First-principles data

| compound | system | method | remark | result |
|---|---|---|---|---|
| free-standing (001) slab of polar orthorhombic (Pca21) HfO2 with 6 cation layers | polar axis [001], adsorbed species: NH2⁻ (positive face) and H⁺ (negative face), 1 each per 26 Å² | r²SCAN on r²SCAN+rVV10 geometries | not checked against measurements | specific surface energy (mean of both faces, relative to the crystal and free NH3 at 0 K) 1.53 J m-2; total energy referenced to the bulk monoclinic (P21/c) crystal and isolated NH3 molecules at T = 0 K 478.2 meV per cation; ΔE_bulk of the parent phase relative to the m-phase (P21/c) 61.7 meV per cation |
| vacuum-separated Hf0.5Zr0.5O2 (011) slab containing 8 cation layers and constructed from the monoclinic structure (space group P21/c) | Hf and Zr alternating plane by plane, 1 surface O swapped one-for-one for NH on each side of a cell of area 38 Å² | LDA on r²SCAN+rVV10 geometries | not checked against measurements | specific surface energy (mean of both faces, relative to the crystal and free NH3 and H2O at 0 K) 2.18 J m-2; E_form referenced to monoclinic P21/c bulk and free molecular NH3 and H2O at 0 K 639.0 meV per cation; reaction energy relative to the bare film per O replaced by NH, with NH3 consumed and H2O released (negative if favorable) 0.990 eV |
| free-standing (110) slab of polar orthorhombic (Pca21) ZrO2 with 8 cation layers | c-axis polarization, 3 HF added to each side of the slab, in-plane cell area 37 Å² | r²SCAN on r²SCAN+rVV10 geometries | not checked against measurements | specific surface energy (mean of both faces, relative to the crystal and free HF at 0 K) -1.07 J m-2; total energy referenced to the bulk monoclinic (P21/c) crystal and isolated HF molecules at T = 0 K -260.3 meV per cation; ΔE_bulk of the parent phase relative to the m-phase (P21/c) 50.0 meV per cation; integral adsorption energy per HF, starting from the uncovered film (negative for exothermic uptake) -2.106 eV |